{"formula": "ordered Al0.5Ga0.5O", "sg": "#44", "xc": "HSE06", "remark": "doubtful: the cell and its end members may not have kept one structure", "energy of mixing from GaO and AlO in the Immm structure [meV/atom]": -48.61}